Calculated properties

r2SCAN+rVV10 gives monoclinic (P21/c) Hf0.5Zr0.5O2 with Y on 6.25% of the cation sites and compensating vacancies on 1.56% of the O sites (clamped to the polar phase's (001) plane at +2% biaxial strain, in its own lowest orientation, one quasi-random Hf15Zr15Y2O63 cell) a volumetric mass density of 7.705 g/cc and an ω_eff of the polar phonons of 344 1/cm.